Calculated properties

Calculations on In10 Pt1 S10 in Pbam with r²SCAN with spin–orbit coupling yield a spin splitting ΔEVB of 0.00 meV, an α (VB spin splitting) of 0.00 eV Å, a conduction-electron spin splitting of 0.00 meV and a conduction-band spin-splitting coefficient α of 0.00 eV Å.

With r²SCAN with spin–orbit coupling, we obtain for Cd2 F8 Sn1 Zn1 in Cmmm a spin splitting ΔEVB of 0.00 meV, an α (VB spin splitting) of 0.00 eV Å, a conduction-electron spin splitting of 0.00 meV and a conduction-band spin-splitting coefficient α of 0.00 eV Å.

With r²SCAN with spin–orbit coupling, we obtain for C4H4N8 in P21/c a spin splitting ΔEVB of 0.00 meV, an α (VB spin splitting) of 0.00 eV Å, a conduction-electron spin splitting of 0.00 meV and a conduction-band spin-splitting coefficient α of 0.00 eV Å.

Calculations on Ca1 Cl1 O2 Y1 in C2/m with r²SCAN with spin–orbit coupling yield a spin splitting ΔEVB of 0.00 meV, an α (VB spin splitting) of 0.00 eV Å, a conduction-electron spin splitting of 0.00 meV and a conduction-band spin-splitting coefficient α of 0.00 eV Å.

Calculations on Ag1 B4 F1 O6 in C2 with r²SCAN with spin–orbit coupling yield a spin splitting ΔEVB of 1 meV and a conduction-electron spin splitting of 0.00 meV.

Calculations on Cs2NaYSb2 in Ibam with r²SCAN with spin–orbit coupling yield a spin splitting ΔEVB of 0.00 meV, an α (VB spin splitting) of 0.00 eV Å, a conduction-electron spin splitting of 0.00 meV and a conduction-band spin-splitting coefficient α of 0.00 eV Å.

Calculations on Ag2CrO4 in I-42m with r²SCAN with spin–orbit coupling yield a spin splitting ΔEVB of 0.00 meV and a conduction-electron spin splitting of 0.00 meV.

Calculations on C10H6O2S2 in P21/c with r²SCAN with spin–orbit coupling yield a spin splitting ΔEVB of 0.00 meV, an α (VB spin splitting) of 0.00 eV Å, a conduction-electron spin splitting of 0.00 meV and a conduction-band spin-splitting coefficient α of 0.00 eV Å.

Calculations on Cu6 La4 Mg1 S10 in P-1 with r²SCAN with spin–orbit coupling yield a spin splitting ΔEVB of 0.00 meV, an α (VB spin splitting) of 0.00 eV Å, a conduction-electron spin splitting of 0.00 meV and a conduction-band spin-splitting coefficient α of 0.00 eV Å.

With r²SCAN with spin–orbit coupling, we obtain for Cl1 I2 K7 O2 in I4/mmm a spin splitting ΔEVB of 0.00 meV, an α (VB spin splitting) of 0.00 eV Å, a conduction-electron spin splitting of 0.00 meV and a conduction-band spin-splitting coefficient α of 0.00 eV Å.

Calculations on K2ThBr8 in C2/m with r²SCAN with spin–orbit coupling yield a spin splitting ΔEVB of 0.00 meV, an α (VB spin splitting) of 0.00 eV Å, a conduction-electron spin splitting of 0.00 meV and a conduction-band spin-splitting coefficient α of 0.00 eV Å.

Calculations on Al4 O7 Zn1 in C2/c with r²SCAN with spin–orbit coupling yield a spin splitting ΔEVB of 0.00 meV, an α (VB spin splitting) of 0.00 eV Å, a conduction-electron spin splitting of 0.00 meV and a conduction-band spin-splitting coefficient α of 0.00 eV Å.

With r²SCAN with spin–orbit coupling, we obtain for Cd1 F1 S1 Tl1 in R-3m a spin splitting ΔEVB of 0.00 meV, an α (VB spin splitting) of 0.00 eV Å, a conduction-electron spin splitting of 0.00 meV and a conduction-band spin-splitting coefficient α of 0.00 eV Å.

With r²SCAN with spin–orbit coupling, we obtain for K3 N1 O3 in I4cm a spin splitting ΔEVB of 0.00 meV and a conduction-electron spin splitting of 0.00 meV.

Calculations on Ba3Bi2O in Pbam with r²SCAN with spin–orbit coupling yield a spin splitting ΔEVB of 0.00 meV, an α (VB spin splitting) of 0.00 eV Å, a conduction-electron spin splitting of 0.00 meV and a conduction-band spin-splitting coefficient α of 0.00 eV Å.

Calculations on Tl2ZnBr4 in P21/m with r²SCAN with spin–orbit coupling yield a spin splitting ΔEVB of 0.00 meV, an α (VB spin splitting) of 0.00 eV Å, a conduction-electron spin splitting of 0.00 meV and a conduction-band spin-splitting coefficient α of 0.00 eV Å.